Simulation summary

At the finite-field PBEsol level, those unreacted O-H bonds that were held in place (3 per cell) around the step O-SiMe3* + HfCl4 → O-HfCl3* + SiMe3Cl (earlier: SiMe3(NMe2) binds at O-H and loses NMe2 as HNMe2) on α-cristobalite SiO2(101) with 4.9 single silanols per nm² (1.6 nm² cell) (remark: not checked against measurements; the product may have lower forms; each bond is taken as a local mode) shows a summed IR stretch intensity (after the step, E ⊥ surface) of 30 km/mol.